| Crystal | Symmetry | Functional | Result |
|---|---|---|---|
| Zr2Co3Os | R-3m | r2SCAN | density 10.30 g cm⁻³; E_compound − E_competing phases 59 meV atom⁻¹; cohesive energy 5.91 eV/atom; density of states at the Fermi level 0.83 per eV per atom |
| Pd2Tl | Pnma | r2SCAN | density 13.27 g cm⁻³; E_compound − E_competing phases 19 meV atom⁻¹; density of states at the Fermi level 0.42 per eV per atom |